molybdenum (Im3̄m), Ir randomly substituted for Mo, 12.0 defects per 100 lattice sites; GGA-PBEsol; shortest distance from Ir to the nearest Ir: 2.65 Å; shortest distance from Ir to the nearest Mo: 2.52 Å; shortest distance from Mo to the nearest Mo: 2.54 Å